* orthorhombic Cu3PS4 in Pmn2_1: DFT-PBEsol (remark: doubtful) direction-averaged hole mass m_h (harmonic mean) 0.686 m_0